rVV10 gives hexagonal InGa3Te4 [P6_3mc] (remark: doubtful: the average over energy may be far from the value at the Fermi level itself, and can even change the other way) an electronic density of states near the Fermi level (within about 0.4 eV) of 0.053 states/eV per atom. r²SCAN gives the (110) surface of Cs2TiF6 [Fm-3m] (9.5 Å film) an ionisation energy of 8.68 eV. HSE06 gives the (10-10) hexagonal Cd2ZnS3 surface [P6_3mc] (film thickness 6.9 Å) an ionisation energy of 6.49 eV. GAM gives Pb4Hf3TiO12 [Pm] (remark: doubtful: it includes the strain energy of another functional's geometry) a formation energy per atom of -2.17 eV/atom. PBEsol predicts that a bismuth-on-barium substitution (8-fold site) in monoclinic Ba2TiO4 (1/8 substitution) has a substitution energy E_sub of 5.60 eV. MS-B86bl gives the (11-20) surface of Rb4PtAs2 [R-3m] (5.8 Å film) an electronic density of states near the Fermi level (within about 0.2 eV) of 1.114 states/eV per atom. HSE06 predicts that tetragonal SrCo2Ga2 [P4/nmm] has an electronic density of states near the Fermi level (within about 0.2 eV) of 0.464 states/eV per atom. r²SCAN predicts that tetragonal Rh3Ni5 [I-4m2] has an electronic density of states near the Fermi level (within about 0.4 eV) of 1.078 states/eV per atom, a spin polarization near the Fermi level of -48.64 % and a maximum spin magnetic moment on a single atom of 1.009 Bohr magnetons. r²SCAN predicts that FePd3Au [C2/c] has an average volume per atom of 15.0 Å³/atom. PBEsol gives V2CoOs [P4/mmm] (remark: doubtful) a magnetocrystalline anisotropy energy (positive for an easy axis) of 0.033 meV per atom and a MAE per unit volume (positive for easy-axis anisotropy) of 0.422 MJ/m³. PBEsol gives a selenium-on-vanadium substitution in orthorhombic CaV2O5 [Pmmn] (1/8 substitution) a calculated widest DOS gap near the Fermi level EF of 1.385 eV and a calculated highest occupied to lowest unoccupied eigenvalue gap of 0.221 eV. HSE06 gives the (110) surface of Bi3Te2Se2 [C2/m] (8.3 Å film) an ionisation energy of 4.47 eV. PBEsol gives a neutral vacancy on the palladium sublattice in tetragonal SrHfPd2 [P4/mmm] (32-atom supercell) an electronic density of states near the Fermi level (within about 0.4 eV) of 0.617 states/eV per atom. optB88-vdW predicts that cubic PdTl2Cl6 [Fm-3m] has a wavenumber of the lowest-lying optical phonon at the Brillouin zone centre (negative if imaginary) of 34.56 1/cm. HSE06+D3(BJ) gives monoclinic NbV2S6 [Cm] a formation energy per atom of -1.19 eV/atom. r²SCAN gives orthorhombic MnFeCo2As2 [Pmc2_1] an electronic density of states near the Fermi level (within about 0.4 eV) of 0.530 states/eV per atom, a spin polarization near the Fermi level of -1.28 % and a maximum spin magnetic moment on a single atom of 3.737 Bohr magnetons.